Simulation summary

Cu on Ga's site with added H near the interface of amorphous SiO2 on amorphous InGaZnO4, 2.8 Å into the amorphous InGaZnO4 from interface 1 by TASK (remark: one site in one model; a metastable level in HSE06; the glass itself may hold the carrier; not checked against measurements) -> transition level above valence band of amorphous InGaZnO4 (+1/0) 0.28 eV
hydroxylated anatase TiO2(001), with 4.7 terminal OH per nm², surface Ti atom (bonded to 6 O, and to O of the adsorbate; 3.9 Å below the adsorbate-free surface's top heavy atom) beside adsorbed atomic O, coverage 0.78 per nm² by HSE06 ΔSCF on r2SCAN+rVV10 geometries (remark: the real surface's full reconstruction is left out; a bond of the surface opens; less sure for a transition metal in a compound) -> core-level Ti 2p3/2 binding-energy shift (relative to the substrate's own line) -0.09 eV